First-principles data

Task: estimate the diffusion Monte Carlo on cohesion (with LDA's fixed nodes, against r2SCAN+rVV10) result for orthorhombic F2 N1 P1 (Cmc2_1, orthorhombic).
Answer: DMC correction to E_coh -0.10 eV atom⁻¹